First-principles data

hybrid DFT (HSE06) run on Ba2 O7 Ra2 in P2/m finished: calculated band gap = 3.70 eV
DD-r2SCANH with spin-orbit coupling run on Sb1 Se2 in C2/m finished: calculated band gap = 1.12 eV
r2SCAN+rVV10 run on ordered SnTe0.75S0.25 in R3m finished: calculated band gap = 0.00 eV
hybrid DFT (HSE06) run on Mg1 Rb2 Se4 Sn1 in I-42m finished: calculated band gap = 2.95 eV
DD-RSH-CAM with spin-orbit coupling run on O12 Pb3 Ti2 Zr1 in P2/c finished: calculated band gap = 2.37 eV
GW (G0W0 from r2SCAN) run on Al1 Li1 O2 in I-42d finished: calculated band gap = 8.59 eV
hybrid DFT (HSE06) run on ordered Ge0.75Si0.25 in P-4m2 finished: calculated band gap = 0.91 eV
HSE06+D3 run on Hg1 S1 Se1 Zn1 in R3m finished: calculated band gap = 1.28 eV
r2SCAN+rVV10 run on O7 Sn1 Ti1 W1 in P21/c finished: calculated band gap = 1.88 eV
DFT (r2SCAN) run on Co1 Fe2 Ru1 in F-43m finished: calculated band gap = 0.00 eV
hybrid DFT (HSE06) run on Hf4Zr3SbO16 in P1 finished: calculated band gap = 1.96 eV
hybrid DFT (HSE06) run on Bi4 La2 O21 Sn6 in I-42d finished: calculated band gap = 4.07 eV
HSE06+D3 run on As1 P3 S6 in P21/m finished: calculated band gap = 3.04 eV
r2SCAN+U run on Cr1 Ga1 O3 in C2/c finished: calculated band gap = 3.11 eV
DFT-PBEsol run on Bi3 O5 Rb1 in Pc finished: calculated band gap = 1.91 eV
DD-r2SCANH with spin-orbit coupling run on Cu1 I4 Y1 in P4/nbm finished: calculated band gap = 3.19 eV
hybrid DFT (HSE06) run on Rb2AsP2 in Fmmm finished: calculated band gap = 1.16 eV
hybrid DFT (HSE06) run on KSr2GdSn12O16 in P3 finished: calculated band gap = 2.35 eV
hybrid DFT (HSE06) run on MgAl2Sb4I8 in P-3m1 finished: calculated band gap = 1.23 eV
r2SCAN+rVV10 run on KGaAl4O2N4 in I-4m2 finished: calculated band gap = 4.07 eV
hybrid DFT (HSE06) run on Li1 O1 Rb1 in P4/nmm finished: calculated band gap = 3.60 eV
DFT (r2SCAN) run on ZrWC2 in R-3m finished: calculated band gap = 0.00 eV
r2SCAN+rVV10 run on Ag1 Na1 O16 P6 in P1 finished: calculated band gap = 3.33 eV
DFT (r2SCAN) run on La2Pt4Ge3P in Pm finished: calculated band gap = 0.00 eV